{"formula": "K2TiO3", "sg": "Cc", "case": "(110) surface", "xc": "r²SCAN", "surface energy γ [J/m²]": 0.44}
{"formula": "CsLi₃Ba₃Pt₃", "sg": "P4/nmm, no. 129", "xc": "r²SCAN+rVV10", "magnetic moment per atom [μB/atom]": 0.00}
{"formula": "Nb₆O", "sg": "Pmma, no. 51", "case": "(110)-oriented surface", "xc": "r²SCAN", "surface energy γ [J/m²]": 2.36}
{"formula": "pseudobrookite Sc₂TiO₅", "xc": "r²SCAN+rVV10", "magnetic moment per atom [μB/atom]": 0.00}
{"formula": "Hf₁₅Ge₁₆", "sg": "Cm, no. 8", "xc": "PBEsol", "shear modulus [GPa]": 65, "Young's modulus (Y) [GPa]": 167}
{"formula": "Sr2Bi2O2Se3", "sg": "C2/m", "xc": "HSE06", "calculated electronic band gap [eV]": 1.69}
{"formula": "LaAl₃SiC₄", "sg": "I4/m, no. 87", "xc": "r²SCAN", "calculated electronic band gap [eV]": 0.55}
{"formula": "CoRh₆Pd", "sg": "Fm-3m, no. 225", "xc": "r²SCAN", "average volume per atom [Å³ per atom]": 13.7}
{"formula": "Ni₁₂GaTe₂₀Cl₃", "sg": "C2/m, no. 12", "xc": "r²SCAN+rVV10", "average volume per atom [Å³ per atom]": 23.6}
{"formula": "Y2Ni2Cd", "sg": "P4/mbm", "xc": "PBEsol", "magnetic moment per atom [μB/atom]": 0.00}
{"formula": "magnesium indium selenide", "sg": "I-4, no. 82", "case": "(110)-oriented surface", "xc": "the study of adsorption in HSE06+D4 (starting from r²SCAN+rVV10's structures)", "E_ads(H) from HSE06+D4 [eV]": 0.46}
{"formula": "HgBe₂Te₃", "sg": "Cc, no. 9", "xc": "HSE06 with spin-orbit coupling", "calculated electronic band gap [eV]": 1.83}